DFT results

[PBEsol] Mg3HfCo8 (space group P3m1), neutral Co vacancy (site 1 of 4), 36-atom cell, from the pure elements: formation enthalpy = 1.62 eV